An O atom (in C8H21HfN2O; bonded to H and Hf; accepting an H bond from O) of the adsorbed product of the step O-Hf(NEt2)3* + H2O → O-Hf(NEt2)2(OH)* + HNEt2 (earlier: Hf(NEt2)4 binds at O-H and loses NEt2 as HNEt2) on α-cristobalite SiO2(101) surface with 4.9 single silanol groups per nm² (coverage 0.61 per nm²) was studied in r2SCAN ΔSCF on r2SCAN+rVV10 geometries (remark: not checked against measurements; the product may have lower forms), where its O 1s chemical shift referenced to the oxygen atom bonded to 2 H in the free H2O molecule equals -2.85 eV, its initial-state contribution to the O 1s core-level shift relative to O bonded to 2 H in gas-phase H2O equals -0.15 eV and its electronic relaxation part of the oxygen 1s XPS shift, referenced to O attached to 2 H in H2O vapour equals -2.70 eV.
hydrogen interstitial in melt-quenched amorphous InGaZnO4 (3 K/ps) was studied in HISS (remark: a learned potential made the glass; not checked against measurements), where its σ(E_m,min) over sites, proton hop to another O, q = +1 equals 0.24 eV.